Calculated properties

Within HSE06 hybrid DFT, a neutral C vacancy in Sc2C (R-3m) (36-atom cell) (remark: doubtful: the average over energy may be far from the value at the Fermi level itself, and can even change the other way) is found to have a density of states within about 0.4 eV of the Fermi level of 0.363 states/eV per atom.
Sn substituting for Pb (8-fold site) in PbZrO3 (Pbam) (1 in 8) was studied in DFT (PBEsol), where its substitution energy equals 0.07 eV.
ZrOsFeSn (P-43m) was studied in AM05 (remark: doubtful: it includes the strain energy of another functional's geometry), where its energy of formation equals -0.27 eV/atom.
The (100) surface of strontium lanthanum silver selenide (SrLaAgSe3) (P2_1/m) (slab thickness = 22.9 Å) was studied in r2SCAN meta-GGA, where its ionization energy equals 5.32 eV.
The Pd(Pt) defect in PtAg2Cu3 intermetallic (Cm) (1 out of 9) was studied in DFT (PBEsol), where its density of states within about 0.4 eV of the Fermi level equals 0.326 states/eV per atom.
Within r²SCAN+SOC, the Vac(Cu)× defect (5-fold site) in LaCu3Ga4 intermetallic (P4/mmm) (32-site supercell, all Δμ = 0 relative to the elemental phases) (remark: doubtful: it includes the strain energy of another functional's geometry) is found to have a defect formation energy of 0.86 eV.
Within MVS, the (10-10) surface of MgRh3In2 intermetallic (P-3m1) (slab thickness = 7.7 Å) is found to have a density of states within about 0.2 eV of the Fermi level of 0.408 states/eV per atom.
The (010) surface of magnesium lead tin selenide (MgPb2Sn2Se5) (Imm2) (slab thickness = 12.0 Å) was studied in r2SCAN meta-GGA, where its electron affinity equals 3.41 eV.
The (110) surface of PdNiCu4 intermetallic (P4/mmm) (slab thickness = 9.4 Å) was studied in r2SCAN meta-GGA, where its surface energy equals 1.81 J/m2.
The Zn(Pt)× defect (3-fold site) in Sr3Pt4Zn4 intermetallic (Immm) (cell size N_atoms = 33) was studied in HSE12s, where its density of states within about 0.4 eV of the Fermi level equals 0.311 states/eV per atom.
Zr4C2SbAs (P-6m2) was studied in r2SCAN meta-GGA, where its density of states within about 0.4 eV of the Fermi level equals 0.441 states/eV per atom.
Within HSE06 hybrid DFT, the (010) surface of lanthanum antimonide (La2Sb) (Pnma) (slab thickness = 10.1 Å) is found to have a work function of 2.99 eV.
The (100) surface of Y2ScIn2 intermetallic (P4/mbm) (slab thickness = 7.8 Å) was studied in HSE06 hybrid DFT, where its work function equals 3.45 eV.
Mg2GeSnN4 (I-4) was studied in r2SCAN meta-GGA, where its calculated band gap equals 2.23 eV.
The (11-20) surface of ZrNb3Al2C2 (P3m1) (7.8 Å film) was studied in optB88-vdW (remark: doubtful: it includes the strain energy of another functional's geometry), where its surface energy equals 2.63 J/m2.
Ta substituting for Se in AgAlSe2O8 (C2/m) (1 in 8) was studied in DFT (PBEsol), where its net spin moment of the cell equals 1 μB and its largest spin moment on one atom equals 0.259 μB.
hafnium titanium niobium nitride (HfTi5Nb2N8) (I4/mmm) was studied in AM05 (remark: doubtful: it includes the strain energy of another functional's geometry), where its energy of formation equals -1.86 eV/atom.
The (001) surface of Zn2NI (Pnma) (11.8 Å film) was studied in PET-OMat-S (machine-learned potential), where its surface energy equals 0.61 J/m2.
Within DFT-LDA, the Vac(S)× defect (3-fold site) in copper antimony disulphide (P-1) (32-site supercell, all Δμ = 0 relative to the elemental phases) (remark: doubtful: it includes the strain energy of another functional's geometry) is found to have a defect formation energy of 1.92 eV.
The Sb(Ag)× defect in AgIn3Sb2Te2 (P-4m2) (32-site supercell, all Δμ = 0 relative to the elemental phases) was studied in r2SCAN meta-GGA, where its defect formation energy equals 2.11 eV.
Within r2SCAN meta-GGA, the Ag(Cu) defect in delafossite YCuO2 (R-3m) (1 out of 7) is found to have a substitution energy of 0.51 eV.
MgGa2GeO6 (010) (C2/c) (slab thickness = 10.4 Å) was studied in DFT (PBEsol), where its surface energy equals 1.15 J/m2.
Within HSE06 hybrid DFT, a two-dimensional structure of GST-124 (Pbam) (1L) is found to have a calculated smallest direct gap of 1.333 eV.
The (10-10) surface of YGa3Al2 intermetallic (P-3m1) (slab thickness = 15.7 Å) was studied in DFT (PBEsol), where its work function equals 4.22 eV.
Within HSE06 hybrid DFT, calcium palladium germanide (Ca6Pd2Ge) (P31m) is found to have a density of states within about 0.4 eV of the Fermi level of 0.460 states/eV per atom.
The (100) surface of Fe5Ga intermetallic (Cmmm) (slab thickness = 3.9 Å) was studied in DFT (PBEsol), where its calculated band gap equals 0.00 eV.
A neutral O interstitial in Ba2CuN2 (I4/mmm) (25-atom cell) was studied in HISS, where its density of states within about 0.4 eV of the Fermi level equals 0.401 states/eV per atom.
tetragonal zircon bismuth vanadium tetraoxide (I4_1/amd) was studied in LAK, where its calculated widest gap near the Fermi level equals 3.222 eV and its calculated gap between filled and empty levels equals 3.222 eV.
The (110) surface of TaCoCuAl intermetallic (P4mm) (slab thickness = 6.0 Å) was studied in MACE-MPA-0 (machine-learned potential), where its surface energy equals 1.81 J/m2.
Within r2SCAN meta-GGA, As substituting for Si in stishovite (SiO2) (P42/mnm) (1 in 8) (remark: doubtful) is found to have a net spin moment of the cell of 0.500 μB and a largest spin moment on one atom of 0.140 μB.
Within r2SCAN meta-GGA, the Ga(Pt)× defect (11-fold site) in platinum gallium phosphide (Pt5GaP) (P4/mmm) (cell size N_atoms = 28) is found to have a largest shift of a host atom of 0.316 Å.
The Pb(Y) defect in YScCu2O2Se2 (P4mm) (1 out of 4) was studied in r²SCAN+SOC, where its calculated widest gap near the Fermi level equals 1.282 eV and its calculated gap between filled and empty levels equals 0.000 eV.